Calculated properties

Q: What does HSE06 on r2SCAN geometries give for an H atom (neighbours Ga at 1.65 Å (which has 3 O), Zn at 1.71 Å (3 O); nearest O at 2.62 and 2.77 Å) at an O vacancy holding one H (charge +1; as H on metal; the missing O was bonded to 1 In, 1 Ga and 2 Zn; nearest metals Ga at 1.9 Å, Zn at 2.1 Å, Zn at 2.5 Å, In at 2.6 Å and Ga at 3.5 Å) in amorphous InGaZnO4 generated with a cooling rate of 3 K/ps (remark: such values missed their lab check, which had only other elements; a learned potential made the glass)?
A: The quadrupole coupling C_Q of ²H is 0.077 MHz and the field-gradient asymmetry η is 0.31.

Q: What does HSE06 on r2SCAN geometries give for an H atom (neighbours Zn at 1.73 Å (which has 3 O), In at 2.14 Å (5 O), In at 2.23 Å (5 O); nearest O at 2.67 and 2.71 Å) at an O vacancy holding one H (charge +1; as H on metal; the missing O was bonded to 3 In and 1 Zn; nearest metals Zn at 2.0 Å, In at 2.2 Å, In at 2.2 Å, In at 2.7 Å and Zn at 3.3 Å) in non-crystalline In-Zn oxide of metal composition In:Zn = 1:1 (remark: such values missed their lab check, which had only other elements; a learned potential made the glass)?
A: The quadrupole coupling C_Q of ²H is 0.035 MHz and the field-gradient asymmetry η is 0.58.